Simulation summary

formula & space group & system & theory & remark & result \\
\hline
Ni3Pd2Ag & P-1 & (001) surface & RPBE & on the first side of (001), next to Ag and Pd & DFT-RPBE O$_2$ dissociation barrier starting from the gas-phase molecule 0.68 eV; RPBE energy barrier for O$_2$ dissociation from the molecularly adsorbed state 1.12 eV; E$_{TS}$ for O$_2$ dissociation in RPBE 0.68 eV \\
NiPd & R-3m & (0001) surface & RPBE & on (0001), next to Pd & DFT-RPBE O$_2$ dissociation barrier starting from the gas-phase molecule 1.05 eV; E$_{TS}$ for O$_2$ dissociation in RPBE 1.05 eV; E$_{ads}$(dissociated O$_2$, adjacent fragments, RPBE) -0.29 eV \\